Calculated properties

compound, space group, case, theory, remark, result
4H-silicon carbide, -, "complex formed by a titanium-on-silicon substitution and the oxygen interstitial, 4H polytype, charge -1, spin 1/2, on the quasi-cubic site of Si, about Cs symmetry, nucleus: Si with 4 C at 1.84 to 1.92 Å, 2.96 Å from the atom with the most spin", DD-PBE0 on HSE06 geometries, this charge is never the stable one; sensitive to the k-mesh, local spin population from Voronoi analysis 0.062 electrons
monoclinic HfO2, P21/c, "Sc on Hf's site next to Ta on Hf's site, charge +1, spin 1/2, about C1 symmetry, nucleus: Hf with 7 O at 2.04 to 2.21 Å, 2.14 Å from the atom with the most spin", PBEsol on HSE06 geometries, -, local spin population from Voronoi analysis -0.010 electrons
m-zirconia, -, "complex formed by a chlorine-on-oxygen substitution and a niobium-on-zirconium substitution, charge -1, spin 1/2, on the O site with 3 Zr at a mean 2.09 Å, about C1 symmetry, nucleus: Zr with 6 O at 2.03 to 2.26 Å and 1 Cl at 2.61 Å, 3.62 Å from the atom with the most spin", PBEsol on HSE06 geometries, -, local spin population from Voronoi analysis 0.003 electrons
3C-gallium phosphide, -, "complex formed by a magnesium-on-gallium substitution and a missing phosphorus atom, charge -1, spin 1/2, about Cs symmetry, nucleus: Ga with 3 P at 2.38 to 2.41 Å, with the most spin", HSE06 hybrid DFT, -, local spin population from Voronoi analysis 0.374 electrons; spin-up minus spin-down s occupation in the atom's PAW sphere 0.117 electrons; PAW-sphere p spin population of the atom 0.179 electrons; atomic d spin population ρ_d (PAW sphere) 0.001 electrons